{"formula": "orthorhombic Sc2Se2Te", "sg": "Immm", "xc": "PBEsol", "VRH shear modulus G [GPa]": 29.98, "VRH-averaged elastic modulus E [GPa]": 73.67, "Poisson's ratio from the Hill-averaged bulk and shear moduli": 0.229, "speed of sound (longitudinal, polycrystalline) [km s⁻¹]": 4.199, "aggregate shear-wave velocity V_S [km s⁻¹]": 2.491, "Debye temperature from elastic constants [K]": 277.9}
{"formula": "orthorhombic Rb2Ag2CdHgSe4", "sg": "C222", "xc": "r2SCAN", "VRH shear modulus G [GPa]": 10.12, "VRH-averaged elastic modulus E [GPa]": 27.02, "formation energy referenced to the I-4m2 phases of RbAgHgSe2 and RbAgCdSe2 [meV atom⁻¹]": 0.836, "Poisson's ratio from the Hill-averaged bulk and shear moduli": 0.335, "speed of sound (longitudinal, polycrystalline) [km s⁻¹]": 2.592, "aggregate shear-wave velocity V_S [km s⁻¹]": 1.291}
{"formula": "W2Ir3Co3", "sg": "P-6m2", "xc": "PET-OMat-S (machine-learned potential)", "VRH shear modulus G [GPa]": 161.9, "VRH-averaged elastic modulus E [GPa]": 410.9, "stiffness matrix element C11 [GPa]": 533.2, "stiffness matrix element C12 [GPa]": 182.7, "stiffness matrix element C13 [GPa]": 173.2, "stiffness matrix element C33 [GPa]": 548.7}
{"formula": "CaMnIrGe2", "sg": "I-4m2", "xc": "PET-OMat-S (machine-learned potential)", "VRH shear modulus G [GPa]": 47.15, "VRH-averaged elastic modulus E [GPa]": 121.9, "stiffness matrix element C11 [GPa]": 158.1, "stiffness matrix element C12 [GPa]": 60.84, "stiffness matrix element C13 [GPa]": 72.78, "stiffness matrix element C33 [GPa]": 152.9}